Q: What does BEEF-vdW give for CeOs2Si2 [#139]?
A: The heat of formation is -0.70 eV atom⁻¹.

Task: estimate the HSE result for the Pt4Ni3Sn (100) surface [#139] (3.9 Å thick film) (remark: doubtful: the cells may be in different spin or electronic states, so their differences needn't come from the stated change).
Answer: total magnetic moment per atom 0.46 μB/atom

Task: estimate the HSE12 result for a thin film exposing the (010) face of Ca2PbSnO6 (film thickness ~12 Å, plane indexed on the ordered lattice).
Answer: electron affinity χ 4.87 eV

Task: estimate the r²SCAN result for the MgCo4Ge6 (100) surface [#121] (9.1 Å thick film).
Answer: average DOS within approximately ±0.2 eV of the Fermi level 0.420 states/eV per atom, DOS spin polarization near EF -0.49 % and highest spin magnetic moment among all atomic sites 1.518 Bohr magnetons

Q: What does GGA-PBEsol give for Ti3Ir [#225]?
A: The lowest zone-center optical phonon frequency (negative if imaginary) is 176.8 1/cm.

Q: What does BEEF-vdW give for Zr4Ta2C5 [#12]?
A: The average DOS within approximately ±0.4 eV of the Fermi level is 0.297 states/eV per atom.

Task: estimate the MACE-MPA-0+D3(BJ) (machine-learned potential) result for Mg2TeCl2 [#12].
Answer: GH 17.43 GPa, Hill-averaged Young's modulus 42.63 GPa, single-crystal elastic constant C11 58.56 GPa, single-crystal elastic constant C12 16.34 GPa, single-crystal elastic constant C13 12.81 GPa and single-crystal elastic constant C33 36.40 GPa

Task: estimate the rev-vdW-DF2 result for a (110) film of HfTiNbSn (about 12 Å thick, with Pb for the outermost Sn).
Answer: work function φ 4.56 eV

Task: estimate the r²SCAN result for the In3SbS6 (010) surface [#11] (3.8 Å thick film).
Answer: surface energy per unit area 0.27 J/m2

Task: estimate the PBEsol+DMFT result for V2In [#139].
Answer: highest long-lived on-site d-electron moment in the paramagnetic (PM) phase 0.298 Bohr magnetons, instantaneous d-shell moment (maximum over sites) 1.941 Bohr magnetons and quasiparticle mass enhancement 1.384

Q: What does r²SCAN give for the neutral Zr vacancy (VZr) (11-fold site) in Zr6ZnSb2 [#157] (27-atom supercell)?
A: The average outward breathing displacement of the defect's nearest neighbours is -0.028 angstrom and the largest host-atom relaxation distance is 0.152 angstrom.

Task: estimate the WC result for Hg substituting for Ga in TlSe-type InGaSe2 [I4/mcm] (1 in 8) (remark: doubtful: it includes the strain energy of another functional's geometry).
Answer: ΔE_sub 1.33 eV

Task: estimate the PET-MAD-S 1.6 (machine-learned potential) result for W incorporated on the Mo sublattice (WMo) (8-fold site) in Mo5Ge3C [#193] (1 out of 20).
Answer: ΔE_sub 0.56 eV

Task: estimate the HSE03 result for Zn substituting for Au in Pd3AuBi6Sb2 [R-3] (1 in 4).
Answer: average DOS within approximately ±0.4 eV of the Fermi level 0.403 states/eV per atom

Q: What does HSE give for Ni incorporated on the Ga sublattice (NiGa) in Ga2Al5P7 [#44] (1 out of 4) (remark: doubtful: the moment doesn't fit the electron count, so bands are partly filled on this k-mesh)?
A: The theoretical largest energy gap near the Fermi level is 0.328 eV, the theoretical E_LUMO − E_HOMO is 0.000 eV, the total spin magnetic moment of the cell is 2 Bohr magnetons and the highest spin magnetic moment among all atomic sites is 1.257 Bohr magnetons.

Q: What does r²SCAN give for Ca incorporated on the Mg sublattice (CaMg) in MgAuCuO4 [#74] (1 out of 4)?
A: The ΔE_sub is -0.79 eV.

Task: estimate the r²SCAN result for the GdCd2 (11-20) surface [#191] (9.8 Å thick film).
Answer: total magnetic moment per atom 2.78 μB/atom

Q: What does r²SCAN give for Sb incorporated on the Mo sublattice (SbMo) in TaMoN [#129] (with 6.25% antimony)?
A: The average DOS within approximately ±0.4 eV of the Fermi level is 0.260 states/eV per atom.

Q: What does DFT-LDA give for RuPd3SiGe3 [#6]?
A: The average DOS within approximately ±0.4 eV of the Fermi level is 0.327 states/eV per atom.

Task: estimate the GGA-PBEsol result for MoIrCo2 [#123].
Answer: average DOS within approximately ±0.4 eV of the Fermi level 0.998 states/eV per atom, DOS spin polarization near EF 2.97 % and highest spin magnetic moment among all atomic sites 0.364 Bohr magnetons

Q: What does HSE give for the (100) surface of Mg2ScSn3 [Cmmm] (6.7 Å film)?
A: The work function φ is 4.08 eV.

Task: estimate the HISS result for a neutral O vacancy in Sr2MoAlO6 [Fm-3m] (40-atom cell).
Answer: total spin magnetic moment of the cell 6 Bohr magnetons and highest spin magnetic moment among all atomic sites 1.372 Bohr magnetons

Q: What does HSE give for the neutral O vacancy (VO) (next to 1 As) in Y2MnAsO8 [#119] (36-atom supercell)?
A: The theoretical largest energy gap near the Fermi level is 2.652 eV, the theoretical E_LUMO − E_HOMO is 2.652 eV, the total spin magnetic moment of the cell is 6 Bohr magnetons and the highest spin magnetic moment among all atomic sites is 1.619 Bohr magnetons.

Q: What does SOGGA give for the perovskite manganese metatitanate (100) surface (10.6 Å thick film) (remark: not the ground state)?
A: The electron affinity χ is 3.53 eV.

Task: estimate the MGGAC result for the D03 Ta3W (110) surface [#225] (4.6 Å thick film).
Answer: average DOS within approximately ±0.2 eV of the Fermi level 1.290 states/eV per atom

Q: What does GGA-PBEsol give for the (010) surface of Ti3Se4 [C2/m] (5.2 Å film)?
A: The surface energy per unit area is 0.85 J/m2.

Q: What does GGA-PBEsol give for CaLa2HfO6 [P21/c]?
A: The bulk elastic modulus is 141 GPa.

Q: What does r2SCAN+D3(BJ)-ATM give for the (101) surface of Sc5Cu4Al [P4/mmm] (12.6 Å film)?
A: The theoretical E_gap is 0.00 eV.

Task: estimate the r²SCAN result for the Ba3Sc2Bi4 (010) surface [#12] (7.4 Å thick film).
Answer: surface energy per unit area 0.70 J/m2

Q: What does r²SCAN give for EuBrI [#62]?
A: The highest spin magnetic moment among all atomic sites is 6.967 Bohr magnetons.

Q: What does GGA-PBEsol give for F incorporated on the O sublattice (FO) (4-fold site) in Y2Zr2O7 (yttrium zirconate) [#12] (1 out of 21)?
A: The ΔE_sub is 1.81 eV.

Q: What does HSE give for Sc3Rh2Al [P4/mmm]?
A: The average DOS within approximately ±0.4 eV of the Fermi level is 0.334 states/eV per atom.